{"formula": "LiAcSbH", "sg": "P3m1", "case": "neutral H vacancy, 32-atom cell", "xc": "GGA-PBEsol", "remark": "doubtful", "net spin magnetization integrated over the cell [Bohr magnetons]": 0.222, "largest atomic spin magnetic moment [Bohr magnetons]": 0.008}